First-principles data

[r2SCAN] triclinic ScSeS (P-1, no. 2): B_0 = 57 GPa
[r2SCAN] tetragonal Ta2FeRu3Al2 (P-4m2, no. 115): B_0 = 253 GPa
[r²SCAN+rVV10] CsRbW3Tc3Sb3Se3 (P21/m): B_0 = 34 GPa
[r2SCAN] cubic Ni20Zn3B6 (Fm-3m, no. 225): B_0 = 233 GPa
[r2SCAN] MgIn14TcO24 (P1): B_0 = 167 GPa
[r²SCAN+rVV10] rhombohedral Cs2Ba2SrO4 (R3m, no. 160): B_0 = 35 GPa
[r2SCAN] tetragonal Sr2CrWO8 (I-4, no. 82): B_0 = 76 GPa
[r²SCAN+rVV10] Ti(HPO4)2·H2O (P21/c): B_0 = 32 GPa
[r2SCAN] rhombohedral ZrRe2 (R-3m, no. 166): B_0 = 265 GPa
[r2SCAN] inverse trirutile Cr2WO6 (P42/mnm, no. 136): B_0 = 233 GPa
[r²SCAN+rVV10] tetragonal SrPbTe2 (I41/amd, no. 141): B_0 = 40 GPa
[PBEsol] monoclinic Ti8MoC6Sb2 (Cm, no. 8): B_0 = 165 GPa